At the HSE06 ΔSCF on r2SCAN+rVV10 geometries level, an O atom (in C13H17HfO4; bonded to C and O; one of 2 alike) of the adsorbed product of the step O-Hf(MeCp)2(OMe)* + O3 → O-Hf(MeCp)(OMe)(MeCpO3)* (earlier: Hf(MeCp)2Me(OMe) binds at O-H and loses Me as CH4) on α-cristobalite SiO2(101) slab with single (Q3) silanols at a coverage of 4.9 nm⁻² (coverage 0.61 per nm²) (remark: its lab check passed, but had no case like this; the product may have lower forms; less sure, as electrons probably drifted into a level that the hole pulls down) shows an O 1s core-level binding energy (CLBE, from the surface's pre-adsorption vacuum level, aligned to one measured peak) of 539.14 eV and an O 1s chemical shift referenced to the substrate's own O 1s line of 1.19 eV. At the CCSD(T)//PBE0-D3(BJ) level, the gas-phase reaction TiI4 → TiI3 + I shows a bond dissociation enthalpy, ΔH_298 of 249.1 kJ/mol. At the r2SCAN-D4//ωB97X-D3(BJ) level, the I-loss channel forming Ru(CO)3⁻ in DEA to gaseous RuI(CO)3 (remark: not checked against measurements) shows a 0 K thermochemical limit for the reaction of 0.48 eV. According to RPBE ΔSCF on r2SCAN+rVV10 geometries, a surface Ru atom (bonded to H and 9 Ru, and to S of the adsorbate; 0.1 Å above the adsorbate-free surface's top heavy atom) beside the adsorbed product of the step EtSH → SEt* + H* (EtSH dissociates at a bond to H) on Ru(0001) (clean surface) (coverage 0.99 per nm²) (remark: its lab check passed, but had no case like this; the product may have lower forms) has a Ru 3d5/2 core-level binding energy (CLBE, Fermi-level reference, aligned to one measured peak) of 279.79 eV and a Ru 3d5/2 chemical shift referenced to the substrate's own Ru 3d5/2 line of -0.20 eV. According to ωB97X-D3(BJ), gaseous CuCl(PH3)⁺ (doublet, cation of: chloro(phosphine)copper) has a ZPVE of 0.778 eV, a lowest vibrational frequency in the harmonic approximation of 32 cm⁻¹ and a highest vibrational frequency in the harmonic approximation of 2560 cm⁻¹. At the ωB97M-V/SMD//B3LYP-D4 with no outer waters level, the aqueous [Fe(NH3)4(H2O)2]³⁺ ion (octahedral, sextet) shows a Fe-NH3 bond order (Wiberg) of 0.28 and a Fe–OH2 Wiberg bond index of 0.23. According to optB86b-vdW on r2SCAN geometries, the point defect La_Si in WSi2 [I4/mmm, no. 139] (rich limits set by the pure elements or spontaneous vacancies, ignoring other compounds) (remark: not checked against measurements; may not be converged with the cell's size) has a solution energy of La under W-rich conditions, relative to bulk La of 4.76 eV and a solution energy of La under Si-rich conditions, relative to bulk La of 5.22 eV. At the RPBE on rescaled PBEsol geometries level, the [1-11] step on the (110) surface of MoSi2 (C11b structure, unreconstructed, one layer high, from the vicinal (4 3 -1) surface with terraces 13.7 Å wide, second lowest-energy edge termination in PBEsol at midway chemical potentials, whose least coordinated atom is Si with 5 neighbours, with 1 more Si atom per period than the crystal and its terraces would have) (remark: such dipoles came out smaller than the few measured ones) shows a step dipole moment per repeat unit (positive when it reduces the work function) of -0.632 D.